Q: What does PBEsol ΔSCF on r2SCAN+rVV10 geometries give for a surface F atom (bonded to 2 Hf; level with the adsorbate-free surface's top heavy atom; one of 2 alike) beside intact adsorbed HfCp(NMe2)3 on fluorinated monoclinic HfO2(-111), with 18.3 F per nm² (coverage 0.76 per nm²) (remark: its lab check passed, but had no case like this; the surface is metastable, as it has a lower form; a bond of the surface opens)?
A: The F 1s BE (vs. E$_{vac}$ of the adsorbate-free surface, one-point calibration to experiment) is 692.87 eV.

Task: estimate the r2SCAN ΔSCF on r2SCAN+rVV10 geometries result for an F atom (in F3Si; bonded to Si; one of 2 alike) of reacted SiF4 (split into F3Si (on N and Si) and F (on Si)) on clean β-Si$_3$N$_4$(0001) surface (coverage 0.67 per nm²) (remark: its lab check passed, but had no case like this; the surface is metastable, as it has a lower form; other products may be lower).
Answer: F 1s BE (vs. E$_{vac}$ of the adsorbate-free surface, one-point calibration to experiment) 693.20 eV